monoclinic Ag2BaSe2SiTe2 (100) (C2, #5), 14.7 Å film by DFT-HSE06 (remark: doubtful: the cells may differ in a second way, such as a distortion that only some of them made, so their differences needn't come from the stated change) → calculated smallest direct gap 1.935 eV
rhombohedral Bi2Te3, antimony substituting for tellurium (3-fold site), 1 in 21 by rev-vdW-DF2 → ΔE_sub 0.9 eV
SrAuBi (F-43m) by DFT-HSE06 → electronic density of states near the Fermi level (within about 0.4 eV) 0.085 states/eV per atom
triclinic Ag3MnO8P2 (P-1, #2), neutral vacant phosphorus site, 42-atom cell by DFT-r2SCAN (remark: doubtful) → total magnetic moment per cell 7 μB, maximum atom-resolved spin moment 3.235 μB